Computed values

crystal	symmetry	method	effective mass of electrons [m_0]
Ag3 K2 Rb1 Sb2	R$\bar{3}$m	rev-vdW-DF2	0.25